hydroxylated monoclinic HfO2(-111), with 2.3 terminal OH and 2.3 bridging OH per nm², surface Hf atom (bonded to 6 O, and to O of the adsorbate; 2.0 Å below the adsorbate-free surface's top heavy atom) beside intact adsorbed hexafluoroacetylacetone (enol), coverage 0.76 per nm² | HSE06 ΔSCF on r2SCAN+rVV10 geometries (remark: its lab check passed, but had no case like this; at best metastable, as a reacted form is lower; a bond of the surface opens; less sure for a transition metal in a compound) | Hf 4f7/2 core-level shift with respect to the substrate line 0.07 eV
OH-terminated amorphous SiO2 (4.1 OH nm⁻²), Hf atom (in C3H8HfN; bonded to N, and to 4 O of the surface) of the adsorbed product of the step O-H* + (O)2Hf(NEtMe)2* → (O)3Hf(NEtMe)* + HNEtMe (earlier: Hf(NEtMe)4 binds at O-H and loses NEtMe as HNEtMe, then the grafted group loses NEtMe as HNEtMe to another O-H), adsorption density 0.69 nm⁻² | r2SCAN ΔSCF on r2SCAN+rVV10 geometries (remark: not checked against measurements; one small patch, and a learned potential made the glass; the surface is metastable, as it has a lower form; the product may have lower forms; less sure for a transition metal in a compound) | chemical shift of the Hf 4f7/2 binding energy relative to hafnium bonded to 4 nitrogen atoms in gaseous tetrakis(ethylmethylamido)hafnium 2.30 eV | initial-state part of the Hf 4f7/2 shift (relative to Hf bonded to 4 N in gaseous Hf(NEtMe)4) 2.44 eV | final-state (screening) part of the Hf 4f7/2 shift (relative to Hf bonded to 4 N in gaseous Hf(NEtMe)4) -0.14 eV